DFT results

PBEsol predicts that Os on Al's site at the 1/2⟨110⟩ 60° dislocation in Al (Fm$\bar{3}$m) (1/2⟨110⟩(111) slip system, dislocation line along ⟨110⟩, one defect every 8.5 Å along the dislocation) has a distance from Os to its nearest atom (in the bulk) of 2.75 Å and a Löwdin charge of Os (in the bulk) of 0.17 e.